Computed values

* Cu2HgSiSeS3 (Cm): PBEsol V/N 19.5 Å³ per atom
* AgSn2 (Fm-3m): vdW-DF lowest ω_opt(Γ) (< 0 if imaginary) 73.14 cm⁻¹
* ordered Na0.5Li1.5S (P-4m2): HSE06+BSE n(589 nm) with excitonic effects 2.224
* In7P6Sb (R3m), sheared by +3% between the [1-100] and [11-20] axes: r2SCAN ⟨dNN⟩ 2.572 Å, shortest bond length from P to its first coordination sphere 2.541 Å, d_max from P to its first coordination shell 2.594 Å